[r²SCAN] Mg2Hg5Se2Te5 [R3m], on the lattice of Mg2Cd5Se2Te5: average nearest-neighbour interatomic distance = 2.749 angstrom, mean distance between the mercury site and the 4 closest atoms = 2.798 angstrom
[r²SCAN] Cu₂HgGeSTe₂Se [Cm, No. 8], lattice parameters set to Cu₂HgSiSTe₂Se values: average nearest-neighbour interatomic distance = 2.414 angstrom, mean distance between the germanium site and the 4 closest atoms = 2.466 angstrom
[r²SCAN] SbRh₃ [Pm3̄m, No. 221], lattice parameters set to VRh₃ values: average nearest-neighbour interatomic distance = 2.668 angstrom, mean distance between the antimony site and the 12 closest atoms = 2.668 angstrom
[r²SCAN] YRh2Sn [I4/mmm], +3% shear strain between [110] and [001]: average nearest-neighbour interatomic distance = 2.835 angstrom, shortest center-to-vertex distance in the Sn coordination polyhedron = 2.832 angstrom, longest Sn bond length in the first coordination shell = 3.563 angstrom
[r²SCAN] Ba₂AgCu [R3m, No. 160], (112̄0) in-plane biaxial strain of -3%, no out-of-plane cell relaxation: average nearest-neighbour interatomic distance = 2.972 angstrom, shortest center-to-vertex distance in the Ba coordination polyhedron = 3.323 angstrom, longest Ba bond length in the first coordination shell = 3.408 angstrom
[r²SCAN] InGa₂AlN₂As₂ [Pm, No. 6], lattice parameters set to InGa₂AlN₂P₂ values: average nearest-neighbour interatomic distance = 2.095 angstrom, mean distance between the arsenic site and the 4 closest atoms = 2.387 angstrom
[r²SCAN] CaCdSi₂N₄ [I4̄, No. 82], lattice parameters set to CaZnSi₂N₄ values: average nearest-neighbour interatomic distance = 1.855 angstrom, mean distance between the cadmium site and the 4 closest atoms = 2.252 angstrom
[r²SCAN] Y₂RhGe [Amm2, No. 38], lattice parameters set to Y₂AuGe values: average nearest-neighbour interatomic distance = 2.852 angstrom, mean distance between the rhodium site and the 9 closest atoms = 2.974 angstrom
[r²SCAN] half-Heusler MgPtSb, (110) in-plane biaxial strain of +1%, no out-of-plane cell relaxation: average nearest-neighbour interatomic distance = 2.739 angstrom, shortest center-to-vertex distance in the Sb coordination polyhedron = 2.739 angstrom, longest Sb bond length in the first coordination shell = 2.747 angstrom
[r²SCAN] Sc₂InAlN₄ [Cmmm, No. 65], (100) in-plane biaxial strain of -3%, no out-of-plane cell relaxation: average nearest-neighbour interatomic distance = 2.122 angstrom, shortest center-to-vertex distance in the Sc coordination polyhedron = 2.172 angstrom, longest Sc bond length in the first coordination shell = 2.188 angstrom
[r²SCAN] Cd₃ZnSe₄ [P3m1, No. 156], lattice parameters set to Cd₃ZnS₄ values: average nearest-neighbour interatomic distance = 2.471 angstrom, mean distance between the selenium site and the 4 closest atoms = 2.498 angstrom
[PBEsol] zinc-blende HgS, shear strain of +3.6% between the [110] and [001] directions: average nearest-neighbour interatomic distance = 2.547 angstrom, shortest center-to-vertex distance in the Hg coordination polyhedron = 2.547 angstrom, longest Hg bond length in the first coordination shell = 2.554 angstrom